Within vdW-DF2, LiAgGa2S4 in I-42m (remark: doubtful) is found to have a harmonic mean of the directional hole effective masses of 1.082 m₀.
Cs2AsF5 in I4mm was studied in r2SCAN (remark: doubtful), where its harmonic mean of the directional hole effective masses equals 7.867 m₀.
LaIrH6 in R-3m was studied in vdW-DF3-opt1, where its harmonic mean of the directional hole effective masses equals 0.426 m₀, its Voigt–Reuss–Hill shear modulus equals 48.14 GPa, its Young's modulus (Voigt–Reuss–Hill average) equals 119.3 GPa, its elastic stiffness constant C11 equals 157.0 GPa and its elastic stiffness constant C12 equals 42.93 GPa.
Within HSE06, RbK3I4Br2Cl2 in P1 (remark: doubtful) is found to have a harmonic mean of the directional hole effective masses of 2.131 m₀.
Ba3SSe2 in Immm was studied in PBEsol+D3(BJ), where its harmonic mean of the directional hole effective masses equals 0.455 m₀, its Voigt–Reuss–Hill shear modulus equals 26.09 GPa, its Young's modulus (Voigt–Reuss–Hill average) equals 66.15 GPa, its ν_H equals 0.268 and its v_L (polycrystal) equals 4.038 km s⁻¹.
Zn2SnSiP4 in I-4 was studied in r2SCAN, where its harmonic mean of the directional hole effective masses equals 0.256 m₀.
Within AM05, Na4Mg2Zn2Sb3As in Fmm2 is found to have a harmonic mean of the directional hole effective masses of 0.161 m₀.
LiLaYC3O9F in P3m1 was studied in PBEsol (remark: doubtful), where its harmonic mean of the directional hole effective masses equals 1.791 m₀.
Within r2SCAN, LuHf2NbO8 in I-4 is found to have a harmonic mean of the directional hole effective masses of 2.017 m₀.
Within PBEsol, RbKAuSb in Ama2 (remark: doubtful) is found to have a harmonic mean of the directional hole effective masses of 1.220 m₀.
ordered Ba0.25Ca0.75Se in P63/mmc was studied in r2SCAN, where its harmonic mean of the directional hole effective masses equals 0.459 m₀.
Within PBEsol, Sr2Mg2SeS3 in Pmm2 is found to have a harmonic mean of the directional hole effective masses of 0.530 m₀, a Voigt–Reuss–Hill shear modulus of 27.19 GPa, a Young's modulus (Voigt–Reuss–Hill average) of 69.71 GPa, a maximum zone-centre vibrational frequency of the computational cell of 383.4 cm^-1, a ν_H of 0.282 and a v_L (polycrystal) of 5.032 km s⁻¹.
Within LDA, Ca2SiGeO6 in Fm-3m is found to have a harmonic mean of the directional hole effective masses of 0.876 m₀.
InGa2Al2Sb5 in Cm was studied in r2SCAN+rVV10+SOC, where its harmonic mean of the directional hole effective masses equals 0.092 m₀.
CuAl3P2S2 in P-4m2 was studied in PBEsol, where its harmonic mean of the directional hole effective masses equals 0.647 m₀, its Voigt–Reuss–Hill shear modulus equals 39.41 GPa, its Young's modulus (Voigt–Reuss–Hill average) equals 103.0 GPa, its elastic stiffness constant C11 equals 155.9 GPa and its elastic stiffness constant C12 equals 42.56 GPa.
Within r2SCAN+rVV10, Ca3MgPBiI2 in Pm is found to have a harmonic mean of the directional hole effective masses of 0.450 m₀.
Within r2SCAN, InAl3As2Sb2 in R3m is found to have a harmonic mean of the directional hole effective masses of 0.199 m₀.
Within PBEsol, CdHg2Zn2S5 in R3m (remark: doubtful: the gap is so narrow that the bands may be inverted) is found to have a harmonic mean of the directional hole effective masses of 0.157 m₀.
Within LDA, KNaCu2Se2 in P-3m1 is found to have a harmonic mean of the directional hole effective masses of 0.163 m₀, a Voigt–Reuss–Hill shear modulus of 26.55 GPa, a Young's modulus (Voigt–Reuss–Hill average) of 66.96 GPa, an elastic stiffness constant C11 of 130.7 GPa and an elastic stiffness constant C12 of 54.97 GPa.
CaZnTeO5 in C2/c was studied in PBEsol, where its harmonic mean of the directional hole effective masses equals 1.912 m₀.
CaMgSe2 in Cmcm was studied in LDA (remark: doubtful), where its harmonic mean of the directional hole effective masses equals 0.361 m₀.
Within PBEsol, Ge3Si11 in I-4m2 is found to have a harmonic mean of the directional hole effective masses of 0.196 m₀, a Voigt–Reuss–Hill shear modulus of 59.58 GPa, a Young's modulus (Voigt–Reuss–Hill average) of 145.9 GPa, an elastic stiffness constant C11 of 176.0 GPa and an elastic stiffness constant C12 of 31.60 GPa.
Within r2SCAN, BaSr4N2Se2 in C2/m is found to have a harmonic mean of the directional hole effective masses of 1.433 m₀.
Within PBEsol+D3, NaGeAs in P3m1 (remark: doubtful: the gap is so narrow that the bands may be inverted) is found to have a harmonic mean of the directional hole effective masses of 0.372 m₀.